Computed values

| compound | symmetry | system | method | result | measured |
|---|---|---|---|---|---|
| Ga2Nb3Tc4 | No. 139 | - | DFT (r2SCAN) | density 9.68 g/cm³; atomisation energy per atom 5.84 eV/atom; electronic density of states at the Fermi level N(E_F) 0.917 per eV per atom | - |
| ReC | Pm-3m | - | DFT (r2SCAN) | density 14.23 g/cm³; atomisation energy per atom 6.99 eV/atom; electronic density of states at the Fermi level N(E_F) 0.427 per eV per atom | - |
| Cs3F16O2P3 | No. 2 | - | r2SCAN+rVV10 | density 3.80 g/cm³; ΔE vs. competing phases 67 meV/atom; atomisation energy per atom 4.22 eV/atom | - |
| full-Heusler AuBa2Sb | - | - | r2SCAN+rVV10 | density 7.12 g/cm³; ΔE vs. competing phases 12 meV/atom; atomisation energy per atom 3.85 eV/atom | - |
| As2Bi2O5S | No. 2 | - | r2SCAN+D4 | density 6.64 g/cm³; ΔE vs. competing phases 47 meV/atom | - |
| Be4P4Si | No. 215 | - | DFT (r2SCAN) | density 2.37 g/cm³; atomisation energy per atom 3.96 eV/atom; electronic density of states at the Fermi level N(E_F) 0.044 per eV per atom | - |
| BeCuSi3 | No. 156 | - | DFT (r2SCAN) | density 3.29 g/cm³; ΔE vs. competing phases 44 meV/atom; atomisation energy per atom 4.35 eV/atom; electronic density of states at the Fermi level N(E_F) 0.11 per eV per atom | - |
| AlBr3Cl2SeTeY2 | No. 15 | - | DFT (r2SCAN) | density 3.51 g/cm³; ΔE vs. competing phases 28 meV/atom; atomisation energy per atom 4.22 eV/atom | - |
| Li4GeC4 | P21/m | - | DFT-PBEsol | density 2.17 g/cm³; ΔE vs. competing phases 57 meV/atom; electronic density of states at the Fermi level N(E_F) 0.25 per eV per atom | - |
| CuOsRe3 | No. 164 | - | DFT (r2SCAN) | density 19.12 g/cm³; ΔE vs. competing phases 102 meV/atom; atomisation energy per atom 6.77 eV/atom; electronic density of states at the Fermi level N(E_F) 0.57 per eV per atom | - |
| B3BiC3PtSc2 | No. 146 | - | DFT (r2SCAN) | density 6.61 g/cm³; atomisation energy per atom 6.19 eV/atom; electronic density of states at the Fermi level N(E_F) 0.066 per eV per atom | - |
| Ir2OsTi | No. 123 | - | DFT (r2SCAN) | density 18.07 g/cm³; ΔE vs. competing phases 90 meV/atom; atomisation energy per atom 7.33 eV/atom; electronic density of states at the Fermi level N(E_F) 0.85 per eV per atom | - |
| Be2SSe | No. 115 | - | r2SCAN+rVV10 | density 3.42 g/cm³; ΔE vs. competing phases 15 meV/atom; atomisation energy per atom 4.46 eV/atom | - |
| Ti2O3F2 | Immm | - | DFT (r2SCAN) | density 3.38 g/cm³; ΔE vs. competing phases 21 meV/atom; atomisation energy per atom 6.23 eV/atom | - |
| PdS2 | C2/c | - | r2SCAN+rVV10 | density 5.27 g/cm³; ΔE vs. competing phases 23 meV/atom; atomisation energy per atom 3.85 eV/atom | PdS2 (Pbca): density 4.75 g/cm³ |
| Pb4Cu2Se4S | Cm | no spin | DFT (r2SCAN) | density 7.63 g/cm³; atomisation energy per atom 3.42 eV/atom | - |
| CaIrSi3 | No. 107 | - | DFT (r2SCAN) | density 6.08 g/cm³; ΔE vs. competing phases -5 meV/atom; atomisation energy per atom 5.31 eV/atom; electronic density of states at the Fermi level N(E_F) 0.37 per eV per atom | - |
| Bi2CdHgMg2Na6O12 | No. 3 | - | DFT (r2SCAN) | density 6.18 g/cm³; ΔE vs. competing phases 22 meV/atom; atomisation energy per atom 3.73 eV/atom | - |
| Rh5Si2Sn | No. 140 | - | DFT-PBEsol | density 10.13 g/cm³; ΔE vs. competing phases 95 meV/atom; electronic density of states at the Fermi level N(E_F) 0.45 per eV per atom | - |
| AsPd5Sc | No. 123 | - | DFT (r2SCAN) | density 9.66 g/cm³; ΔE vs. competing phases -25 meV/atom; atomisation energy per atom 4.64 eV/atom; electronic density of states at the Fermi level N(E_F) 0.23 per eV per atom | - |
| Be2Cu6Si3 | No. 72 | - | DFT (r2SCAN) | density 6.31 g/cm³; ΔE vs. competing phases 205 meV/atom; atomisation energy per atom 3.97 eV/atom; electronic density of states at the Fermi level N(E_F) 0.23 per eV per atom | - |
| AlInSe3 | No. 160 | - | r2SCAN+rVV10 | density 4.96 g/cm³; ΔE vs. competing phases 28 meV/atom; atomisation energy per atom 3.72 eV/atom | - |
| LaTl2 | No. 194 | - | DFT-PBEsol | density 10.62 g/cm³; ΔE vs. competing phases 76 meV/atom; electronic density of states at the Fermi level N(E_F) 0.62 per eV per atom | - |
| MnRhRuV | No. 216 | - | DFT (r2SCAN) | density 9.40 g/cm³; electronic density of states at the Fermi level N(E_F) 0.24 per eV per atom | - |
| N3Sc2Zr | No. 71 | - | DFT (r2SCAN) | density 5.33 g/cm³; ΔE vs. competing phases 2 meV/atom; atomisation energy per atom 6.83 eV/atom; electronic density of states at the Fermi level N(E_F) 0.19 per eV per atom | - |
| Bi2Ir | No. 14 | - | DFT (r2SCAN) | density 13.48 g/cm³; ΔE vs. competing phases -2 meV/atom; atomisation energy per atom 3.95 eV/atom; electronic density of states at the Fermi level N(E_F) 0.08 per eV per atom | - |
| TiMnCoGe | F-43m | - | DFT (r2SCAN) | density 8.11 g/cm³; atomisation energy per atom 4.45 eV/atom | - |
| O6PbTa2 | No. 62 | - | DFT-PBEsol | density 9.23 g/cm³; ΔE vs. competing phases 3 meV/atom | - |
| CuMg5O6 | No. 123 | - | r2SCAN+U | density 4.17 g/cm³; ΔE vs. competing phases 36 meV/atom; electronic density of states at the Fermi level N(E_F) 0.05 per eV per atom | - |
| Mg2O12Si5 | No. 51 | - | DFT (r2SCAN) | density 2.29 g/cm³; atomisation energy per atom 6.21 eV/atom | - |
| CaGe | No. 63 | - | DFT (r2SCAN) | density 3.80 g/cm³; ΔE vs. competing phases -48 meV/atom; atomisation energy per atom 3.74 eV/atom; electronic density of states at the Fermi level N(E_F) 0.34 per eV per atom | - |
| AsO5Ta | No. 2 | - | DFT (r2SCAN) | density 7.57 g/cm³; ΔE vs. competing phases 107 meV/atom; atomisation energy per atom 5.65 eV/atom | - |